First-principles data

Task: estimate the RPBE//rev-vdW-DF2 result for HCOO on Ru(10-15) + 1.2 chd/nm² precoverage (1.69 nm² cell, chd: 1,3-cyclohexadiene) (remark: the same calculation in rev-vdW-DF2 missed its lab check on clean surfaces; the clean surface's cell may differ in width).
Answer: change in adsorption energy from the clean surface (positive if weaker) 0.19 eV

Q: What does rev-vdW-DF2 give for CHOH adsorbed on Mo(321) precovered with 3.0 (CH3)3CN per nm² (1.67 nm² cell) (remark: this method missed its lab check on clean surfaces; the layer rearranges into a lower form than its reference; the search may have missed a lower arrangement of the layer; the clean surface's cell may differ in width)?
A: The change in adsorption energy from the clean surface (positive if weaker) is 0.25 eV.

Task: estimate the optB88-vdW//rev-vdW-DF2 result for CH3CH2O adsorbed on Rh(111) precovered with 1.9 (EtCp) per nm² (1.57 nm² cell) (remark: the same calculation in rev-vdW-DF2 missed its lab check on clean surfaces; the clean surface's cell may differ in width).
Answer: change in adsorption energy from the clean surface (positive if weaker) 0.18 eV

Task: estimate the optB88-vdW//rev-vdW-DF2 result for adsorbed H<sub>2</sub>O<sub>2</sub> on Ir(111) (cyclopentadienyl precoverage 1.9 nm⁻²) (slab area 1.61 × 10⁻¹⁴ cm² per cell) (remark: the same calculation in rev-vdW-DF2 missed its lab check on clean surfaces; the layer has a lower arrangement that the search missed; the clean surface's cell may differ in width).
Answer: change in adsorption energy from the clean surface (positive if weaker) -0.03 eV